DFT results

trigonal cadmium mercury zinc selenide (Cd₂HgZnSe₄) (P3m1) by DFT-PBE (remark: without LO-TO splitting) => top zone-centre optical mode 206 cm-1
monoclinic scandium indium aluminum oxide (ScIn₂AlO₆) (Cm), (010) biaxial strain, ε∥ = +2%, ε⊥ = 0 by DFT (LDA) => ⟨σ∥⟩ (tension positive) 7.755 GPa
trigonal cesium bismuth tantalum chloride (Cs₄BiTaCl₁₂) (P3̄m1) by DFT-PBE => heat of formation -1.67 eV atom⁻¹
monoclinic titanium selenide (Ti₃Se₄) (C2/m) by DFT-PBEsol => density of states N(E) averaged over approximately EF ± 0.2 eV 0.838 states/eV per atom, spin polarisation near the Fermi level 7.87 %, largest local spin magnetic moment μ_spin 0.138 μB
silicon-III, under biaxial strain of -1% in the (001) plane by EDIP (force field) (remark: without LO-TO splitting) => top zone-centre optical mode 558 cm-1 [measured: unstrained Si (Fd-3m): highest zone-centre phonon = 520 cm⁻¹ (Raman scattering)]
cubic NiSi₂ (nickel disilicide) (Fm3̄m), under biaxial strain of +0.75% in the (001) plane by DFT (LDA) (remark: without LO-TO splitting) => top zone-centre optical mode 347 cm-1
hexagonal Ca₅As₃H (P6₃/mcm), (0001) biaxial strain, ε∥ = +2%, ε⊥ = 0 by DFT-PBEsol (remark: doubtful) => effective mass of electrons 0.93 m₀
monoclinic ordered Si₀.₅Ge₂.₅N₄ (Pm), under biaxial strain of +1.5% in the (001) plane by DFT (LDA) => ⟨σ∥⟩ (tension positive) 5.468 GPa